* orthorhombic Ti2GdF11 [Ibam]: PBE+U a-axis lattice constant 7.467 Å, b 9.729 Å, length of lattice vector c 10.52 Å
* tetragonal Zr2SnBaO6 [P4/mmm], at 2 GPa: PBEsol a-axis lattice constant 4.146 Å, length of lattice vector c 8.286 Å, D_calc 6.231 g/cm^3, mean NN distance 2.237 Å, shortest Ba nearest-neighbour distance 2.932 Å, largest Ba–ligand distance in the first coordination shell 2.944 Å